First-principles data

C1 Nb3 Ti2 (P-1) | DFT (r2SCAN) | density ρ: 6.84 g/cm3 | ΔE vs. competing phases: 42 meV/atom | cohesive energy: 6.38 eV/atom | electronic density of states at the Fermi level N(EF): 0.99 per eV per atom
LiCuO2 (C2/m) | r2SCAN+U+rVV10 | calculated smallest direct gap: 1.30 eV
Ge1 N2 Sr1 (Cmcm) | the learned potential PET-MAD, at its own relaxed structure and not DFT's | MLIP-relaxed volume: 13.82 Å³/atom | MLIP formation energy (MLIP-relaxed structures): -0.660 eV/atom | MLIP energy above competing phases (MLIP-relaxed structures): 83 meV/atom
In1 Ir1 O1 (P-3) | DFT (r2SCAN) | formation enthalpy: -0.95 eV/atom